First-principles data

Crystal  System  Theory  Remark  off-center displacement of Au [angstrom]
gallium arsenide  Ga-site Au (Au(Ga)), uncharged, 2 unpaired e⁻  r²SCAN  rough, as its electronic state depends on the k-points  0.08